DFT results

MS-PBEl run on Na3TeF (Pm-3m) finished: median photon energy hν for optical transitions = 5.988 eV
DFT-HSE06 run on Mg2SnGe3O6 (Cm) finished: median photon energy hν for optical transitions = 6.381 eV
evGW@r2SCAN run on Bi2GeO5 (Cmc21) finished: median photon energy hν for optical transitions = 8.477 eV
mTASK run on Sr2Te3Se3 (Cm) finished: median photon energy hν for optical transitions = 4.036 eV